MgCo4Sn6 (I-42m)
functional: SevenNet-l3i5 (machine-learned potential)
E_f: -0.1 eV atom⁻¹

Ti8Al2CN5 (P-3m1)
functional: MACE-MPA-0 (machine-learned potential)
E_f: -1.4 eV atom⁻¹

Ir4InSe8 (F-43m)
functional: r2SCAN
E_f: -0.4 eV atom⁻¹

MgZr3N4 (I4/mmm)
functional: vdW-DF3-opt1
remark: doubtful: it includes the strain energy of another functional's geometry
E_f: -1.9 eV atom⁻¹

InGa3Se3S (Pm)
functional: rev-vdW-DF2
E_f: -0.6 eV atom⁻¹

Ga6PSb3As2 (C2)
functional: LDA
remark: doubtful: it includes the strain energy of another functional's geometry
E_f: -0.2 eV atom⁻¹

Y2MnFe3Ge4 (C222)
functional: PBEsol
E_f: -0.5 eV atom⁻¹

Sc6Sb2P (P-62m)
functional: HSE06
E_f: -1.0 eV atom⁻¹

MoCoNi2Si5 (Imm2)
functional: r²SCAN+rVV10
remark: doubtful: it includes the strain energy of another functional's geometry
E_f: -0.3 eV atom⁻¹

Fe4Pt3Ni7 (P4/mmm)
functional: r2SCAN
remark: doubtful: it includes the strain energy of another functional's geometry
E_f: -0.1 eV atom⁻¹

TaPt2SSe5 (Cm)
functional: LDA
remark: doubtful: it includes the strain energy of another functional's geometry
E_f: -0.5 eV atom⁻¹

Cs2Mg2Zn6As3P3 (C2)
functional: LDA
remark: doubtful: it includes the strain energy of another functional's geometry
E_f: -0.4 eV atom⁻¹

ruthenium(VI) oxide (P6_322)
functional: TM
remark: doubtful: it includes the strain energy of another functional's geometry
E_f: -0.8 eV atom⁻¹

K6Na6BiSb3 (Cm)
functional: SG4
remark: doubtful: it includes the strain energy of another functional's geometry
E_f: -0.4 eV atom⁻¹

V4CoOs3 (Im-3m)
functional: r2SCAN
remark: doubtful
E_f: -0.3 eV atom⁻¹

Pd3Ag8 (C2/m)
functional: PBEsol
E_f: -0.1 eV atom⁻¹